Calculated properties

Calculations on selenium-site tellurium (Te_{Se}) (site 1 of 2) in a sheet of Sb2Se3 (1 of 18 replaced) with r²SCAN (remark: doubtful: the result may have an error that comes from the set-up or the analysis) yield a valence band maximum below the vacuum level of 5.1 eV.
As measured, PbTe (Fm-3m) has an ionisation energy of 4.9 eV (photoemission threshold). Calculations on the PbTe(11-20) surface (P6_3/mmc, hexagonal) (film thickness 11.2 Å) with HSE06 yield a valence band maximum below the vacuum level of 4.6 eV.
Calculations on the CdZn2S2Se(11-20) surface (R3m, rhombohedral) (film thickness 7.9 Å) with LDA yield a valence band maximum below the vacuum level of 6.1 eV.
Calculations on the BaTa2O6(11-20) surface (P-31m, trigonal) (film thickness 10.7 Å) with BLYP yield a valence band maximum below the vacuum level of 6.7 eV.
With HSE06, we obtain for the (001) surface of Ba2VO4 (I4/mmm) (6.6 Å film) (remark: doubtful: this k-mesh is coarse for a metal) a valence band maximum below the vacuum level of 2.6 eV.
Calculations on the Al2NP(110) surface (Pmc2_1, orthorhombic) (film thickness 15.1 Å) with r2SCAN+D3(BJ)-ATM yield a valence band maximum below the vacuum level of 5.4 eV.
With PBEsol, we obtain for a slab cut parallel to the (101) plane of RbIF (~8 Å thick, indexed on the ordered crystal's axes, outermost Rb replaced by K) a valence band maximum below the vacuum level of 4.5 eV.
With rVV10, we obtain for a sheet of orthorhombic SiP2 (Pnma) (3 layers) a valence band maximum below the vacuum level of 5.7 eV.
Calculations on the BaCuBiTe3(010) surface (P2_1/m, monoclinic) (film thickness 13.2 Å) with PBEsol yield a valence band maximum below the vacuum level of 4.4 eV.
With r²SCAN, we obtain for the YAlN2(010) surface (Pna2_1, orthorhombic) (film thickness 10.5 Å) a valence band maximum below the vacuum level of 4.0 eV.
With LDA, we obtain for the ScAsTe(010) surface (Pnma, orthorhombic) (film thickness 7.8 Å) a valence band maximum below the vacuum level of 4.8 eV.
With PBEsol, we obtain for the Cd2Zn3S4Se(100) surface (Imm2, orthorhombic) (film thickness 3.9 Å) a valence band maximum below the vacuum level of 5.9 eV.
With HSE06, we obtain for the InAlAsSb(100) surface (Pmn2_1, orthorhombic) (film thickness 6.5 Å) a valence band maximum below the vacuum level of 5.6 eV.
With HSE06, we obtain for the Li2BaSiTe4(100) surface (I-42m, tetragonal) (film thickness 3.7 Å) a valence band maximum below the vacuum level of 5.8 eV.
With r2SCAN+D3(BJ)-ATM, we obtain for the Ga2AlAsSe3(010) surface (Cm, monoclinic) (film thickness 9.7 Å) (remark: doubtful: the cell's symmetry or starting geometry may have kept it from a lower structure) a valence band maximum below the vacuum level of 5.4 eV.
Calculations on the (001) surface of cubic CaZrF6 (Fm-3m) (4.3 Å film) with HISS yield a valence band maximum below the vacuum level of 11.3 eV.
Calculations on the SrAg2Te2(100) surface (I4/mmm, tetragonal) (film thickness 8.4 Å) with LDA yield a valence band maximum below the vacuum level of 3.9 eV.
With HSE06, we obtain for the Mg2Cd3Te5(100) surface (Imm2, orthorhombic) (film thickness 6.9 Å) a valence band maximum below the vacuum level of 6.0 eV.
Calculations on the (100) surface of LaAuO3 (P21/m) (3.8 Å film) with PBEsol yield a valence band maximum below the vacuum level of 4.1 eV.
Calculations on the (11-20) surface of CsRbPtC2 (P3m1) (8.2 Å film) with PBEsol yield a valence band maximum below the vacuum level of 2.4 eV.
When AlSb (F-43m) is measured, the ionisation energy is 5.15 eV (single crystal, (110) face, photoelectric threshold). Calculations on the (110) surface of AlSb (P42/mnm) (13.3 Å film) with r²SCAN yield a valence band maximum below the vacuum level of 5.2 eV.
With sX-LDA, we obtain for the TaIrO4(100) surface (C2/m, monoclinic) (film thickness 17.8 Å) a valence band maximum below the vacuum level of 8.0 eV.
With HSE06, we obtain for the BeCN2(110) surface (I-42d, tetragonal) (film thickness 13.6 Å) a valence band maximum below the vacuum level of 7.4 eV.
With r²SCAN, we obtain for the Tl2Te3(010) surface (C2/c, monoclinic) (film thickness 9.7 Å) a valence band maximum below the vacuum level of 4.7 eV.
With HISS, we obtain for the SrMoO4(001) surface (P2_1/c, monoclinic) (film thickness 3.5 Å) a valence band maximum below the vacuum level of 8.9 eV.
With HSE06, we obtain for the InGa2Sb3(110) surface (Cmc2_1, orthorhombic) (film thickness 13.0 Å) a valence band maximum below the vacuum level of 4.9 eV.
With TASK, we obtain for the (100) surface of InAl4PSb4 (I-4) (19.2 Å film) a valence band maximum below the vacuum level of 5.2 eV.
Calculations on an atomically thin sheet of low-temperature CrI3 (1 layer thick) with LDA yield a valence band maximum below the vacuum level of 6.0 eV.
Calculations on the (010) surface of Ti2HgBr4 (C2/m) (5.2 Å film) with r²SCAN yield a valence band maximum below the vacuum level of 4.2 eV.
With WC, we obtain for the Y2CF2(11-20) surface (P-3m1, trigonal) (film thickness 7.3 Å) a valence band maximum below the vacuum level of 2.6 eV.
Calculations on the Rb2CuAuCl2Br4(100) surface (I4/mmm, tetragonal) (film thickness 14.8 Å) with PBEsol yield a valence band maximum below the vacuum level of 6.0 eV.
Calculations on the Tl4ZrTe4(110) surface (C2/m, monoclinic) (film thickness 16.2 Å) with PBEsol yield a valence band maximum below the vacuum level of 4.6 eV.